Computed values

At the PET-OMAD-S (machine-learned potential) level, AgAuMg2 [#123] (remark: doubtful: the cell and its end members may not have kept one structure) shows a ΔE_mix vs. Pm-3m MgAg and Pm-3m MgAu of -7.576 meV per atom.